1. W3PN2 [P-62c]: RPA@r²SCAN (remark: doubtful: the cell and its end members may not have kept one structure) alloy formation enthalpy from the P-6m2 parent compounds WN and WP 277.1 meV/atom